Crystal, Space group, Theory, Modulus of rigidity [GPa], Modulus of elasticity [GPa]
CsLiB2C14, Pmma, r2SCAN, 74, 184
Ba2NNb4O6, No. 139, r2SCAN, 82, 211
NiTe3, No. 58, r²SCAN+rVV10, 25, 64
CdGa2Se4, C2221, r²SCAN+rVV10, 14, 38
WTe4O5F20, P-1, r²SCAN+rVV10, 8, 20
ZnWN2, P63mc, r2SCAN, 120, 314
B2O11Si4, No. 12, r²SCAN+rVV10, 13, 35
Al2CuLiS4, No. 31, r2SCAN, 30, 78